Simulation summary

Task: estimate the ωB97X-D3(BJ) result for the transition state of the gas-phase protolysis TiCp(OH)2Cl + H2O → TiCp(OH)3 + HCl (S = 0 pathway).
Answer: d(H–Cl) of the forming bond 1.79 angstrom and Mayer bond order of the incipient H···Cl bond 0.32

Q: What does ωB97X-D3(BJ) give for the transition state of the gas-phase reaction WCl5 + Si(NH2)(OSiH3)3 → W(NHSi(OSiH3)3)Cl4 + HCl (doublet path; second reactant: a molecular model of an amino group on oxide; surface modeled: silicon oxynitride)?
A: The d(H–Cl) of the forming bond is 1.39 angstrom and the Mayer bond order of the incipient H···Cl bond is 0.71.

Q: What does ωB97X-D3(BJ) give for the transition state of the gas-phase protolysis Sn(CH3O)Cl3 + CH3OH → Sn(CH3O)2Cl2 + HCl (singlet path)?
A: The d(H–Cl) of the forming bond is 1.44 angstrom and the Mayer bond order of the incipient H···Cl bond is 0.67.